Calculated properties

crystal & system & theory & remark & result \\
\hline
Ru(0001) slab carrying a complete H adlayer in the fcc hollows & reaction MoOCl4 → MoCl4* + O*, 1.01 nm² cell & r²SCAN+rVV10 & - & d$_{TS}$(Mo–O) of the bond cleaved in the reaction 2.90 Å; TS imaginary frequency (lower bound) 34 1/cm \\
half-monolayer Cl adsorbed in the fourfold hollows of Cu(100) (c(2×2) overlayer) & reaction MoO2Cl2 → MoOCl2* + O*, 1.01 nm² cell & r²SCAN+rVV10 & - & d$_{TS}$(Mo–O) of the bond cleaved in the reaction 3.02 Å; TS imaginary frequency (lower bound) 44 1/cm \\
(101) face of α-cristobalite (SiO$_{2}$) bearing 4.9 OCH$_{3}$ groups per square nanometer & reaction OMe* + MoOCl4 → MoOCl4(OMe)* (bound by one of its O in the place of that OMe), 1.63 nm² cell & r²SCAN+rVV10 & an unconfirmed saddle & d$_{TS}$(Mo–O) of the bond formed in the reaction 2.16 Å; d$_{TS}$(O–Si) of the bond formed in the reaction 2.10 Å; d$_{TS}$(O–Si) of the bond cleaved in the reaction 1.79 Å; TS imaginary frequency (lower bound) 100 1/cm \\